α-cristobalite SiO2(101) with 4.9 single silanols per nm², C atom (bonded to 3 H and Al; one of 2 alike) of intact adsorbed AlMe2F, coverage 0.61 per nm² by HSE06 ΔSCF on r²SCAN+rVV10 geometries (remark: not checked against measurements) -> core-level C 1s binding-energy shift (relative to C bonded to 3 H and Al in gaseous AlMe2F) -1.16 eV
initially unpassivated ruthenium (0001) surface with chlorine adsorbed to an areal density of 7.9 atoms/nm², reaction Cl(g) → Cl(surface), periodic surface cell, 0.76 nm² in area by RPBE//r²SCAN+rVV10 (remark: r2SCAN+rVV10 missed its lab check) -> mean reaction energy between zero coverage and this coverage -2.96 eV
InGaZnO4 in the amorphous state, O atom (bonded to 3 In and 1 Zn; 2.99 Å from the defect) at interstitial H (charge +1; as a hydroxyl; nearest metals Zn at 2.2 Å, Zn at 2.4 Å, Zn at 2.7 Å, In at 2.7 Å and In at 2.9 Å) by r²SCAN (remark: such values missed their lab check; a learned potential made the glass) -> oxygen-17 quadrupolar coupling C_Q -2.78 MHz, quadrupolar asymmetry 0.83
thermal ALD of Mo on Mo(321) using MoF6 and B2H6, doses: 10 Pa for 2 s then 100 Pa for 10 s, with 5 s purges by a mean-field microkinetic model on RPBE//rev-vdW-DF2 (worse than guessing on published processes) (remark: this model missed its lab check; every site acts as a step edge in the model; saturation is unsure, as dense layers rebuild the surface; self-limited growth) -> net Mo GPC at 100 °C 0.39 atoms/nm², net Mo GPC at 200 °C 0.92 atoms/nm², net Mo GPC at 300 °C 7.8 atoms/nm²
monoclinic hafnium dioxide (space group P2_1/c), tungsten substitutional on hafnium (W_Hf), charge 0, spin 1, about C1 symmetry, nucleus: O with 1 W at 2.02 Å and 2 Hf at 2.06 to 2.15 Å, 2.02 Å from the atom with the most spin by PBEsol on HSE06 geometries -> isotropic ¹⁷O hyperfine constant A_iso 0.51 MHz, oxygen-17 anisotropic hyperfine constant b, defined by A∥ = a + 2b -2.18 MHz, e²qQ/h for ¹⁷O -2.10 MHz, spin-up minus spin-down electron count in the atom's Voronoi cell 0.062 electrons